First-principles data

vacuum-separated HfO₂ (100) slab containing 4 cation planes and constructed from the cubic structure (space group Fm-3m), adsorbate-free by r2SCAN+rVV10 (remark: not checked against measurements; the film left that phase as it relaxed, and what it became depends on the search) -> CN_eff (cation layer 1 from the surface, two-face average) 4.8, CN_eff (cation layer 2 from the surface, two-face average) 6.1
free-standing Hf₀.₅Zr₀.₅O₂ slab (parent phase: polar orthorhombic Pca21, orientation: (011), cation layers: 8), polar axis c, Hf and Zr in alternate planes, with 2 × (F⁻ added on the positive face and O replaced by F on the negative face) per 37 Å² cell, faces named by its polarization as cut by r2SCAN+rVV10 (remark: not checked against measurements; the film left that phase as it relaxed, and what it became depends on the search) -> layer-resolved ECoN, cation layer 1 from the positive (P+) polar surface 5.5, layer-resolved ECoN, cation layer 2 from the positive (P+) polar surface 6.7, layer-resolved ECoN, cation layer 3 from the positive (P+) polar surface 6.5, layer-resolved ECoN, cation layer 4 from the positive (P+) polar surface 6.9, layer-resolved ECoN, cation layer 5 from the positive (P+) polar surface 6.8, layer-resolved ECoN, cation layer 6 from the positive (P+) polar surface 6.5